First-principles data

C<sub>26</sub>H<sub>10</sub>F<sub>2</sub>N<sub>4</sub>Se<sub>2</sub> [P-1] / r2SCAN+rVV10 / hole mass (at 4° from the normal to the ac plane): 1.8 m_e / hole mass (at 6° from c): 4.9 m_e / hole mass (at 4° from a): 29 m_e
LiCd<sub>4</sub>Ge<sub>5</sub>O<sub>14</sub>(OH) [P-1] / DFT (r2SCAN) / hole mass (at 13° from the normal to the ab plane): 6.4 m_e / hole mass (at 18° from [110]): 10 m_e / hole mass (at 13° from [1−10]): 18 m_e
NiZrF<sub>6</sub> [R-3] / r2SCAN+U / hole mass (in the ab plane): 23 m_e / hole mass (along c): 12 m_e
LiMnOsO<sub>6</sub> [C2] / DFT (r2SCAN) / hole mass (along b): 4.2 m_e / hole mass (at 6° from c): 8.0 m_e / hole mass (at 6° from the normal to the bc plane): 17 m_e
beta′-molybdenum trioxide / DFT (r2SCAN) / hole mass (along b): 1.2 m_e / hole mass (along a): 3.5 m_e
Li<sub>4</sub>RhNbO<sub>6</sub> [C2] / DFT (r2SCAN) / hole mass (at 2° from [101]): 3.8 m_e / hole mass (along [10−1]): 4.0 m_e / hole mass (along b): 5.9 m_e
BaMn<sub>2</sub>O<sub>4</sub> [P2<sub>1</sub>/m] / r2SCAN+U / hole mass (along b): 0.45 m_e / hole mass (along a): 2.1 m_e
EuO<sub>2</sub> [C2/m] / DFT (r2SCAN) / hole mass (along b): 6.0 m_e / hole mass (along a): 10 m_e